Calculated properties

Bi2Sb2S3Te3, sheet by optB88-vdW (remark: doubtful) -> electron affinity 5.36 eV
SnSb2Te4 (space group R-3m), two-dimensional (2D) nanosheet, 2-layer by DFT-LDA -> electron affinity 4.53 eV
wurtzite carborundum(11-20) surface, H-terminated 9.3 Å slab by DFT (PBE) -> electron affinity 2.21 eV
HfSSe (space group C2/m), sheet, 1 layer by r2SCAN meta-GGA -> electron affinity 5.15 eV
anti-CdCl2-type cesium monoxide(11-20) surface, 10.3 Å slab by r2SCAN meta-GGA -> electron affinity 1.06 eV [experiment: Cs2O (R-3m): electron affinity = 0.6 eV (n-type)]
BPC2(1 1 0) surface (space group P222_1), 11.4 Å slab by HSE06@PBE -> electron affinity 4.41 eV
Cd3SeTe2 (space group I-4m2), (100) surface, 6.7 Å film by HSE06 hybrid DFT -> electron affinity 3.59 eV
GaAlNAs(11-20) surface (space group P3m1), 5.3 Å slab by DFT (PBEsol) -> electron affinity 4.62 eV
PtPBr (space group P3m1), two-dimensional (2D) nanosheet, 5-layer by optB88-vdW (remark: doubtful) -> electron affinity 4.84 eV
CdBiO2Cl, two-dimensional (2D) nanosheet by SCAN -> electron affinity 3.65 eV
Ga2Al3NP4(0 1 0) surface (space group Cm), 5.6 Å slab by DFT (PBEsol) -> electron affinity 4.91 eV
In2TeSe, two-dimensional (2D) nanosheet by r2SCAN meta-GGA (remark: doubtful) -> electron affinity 4.17 eV
magnesium metaniobate(1 0 0) surface (space group P-42_1m), 9.5 Å slab by HSE06@PBE -> electron affinity 3.91 eV
Ga2Al3As5, slab model of the (100) surface, ~8 Å slab cut parallel to {110} of the cubic parent structure, with Sb occupying the outermost As sites by r2SCAN meta-GGA -> electron affinity 3.99 eV
Al2SeS(1 0 0) surface (space group Pmn2_1), 9.4 Å slab by DFT-LDA -> electron affinity 4.37 eV
chalcopyrite cadmium tin diarsenide(1 1 0) surface, 8.6 Å slab by r2SCAN meta-GGA -> electron affinity 4.30 eV [experiment: CdSnAs2 (I-42d): electron affinity = 4.9 eV]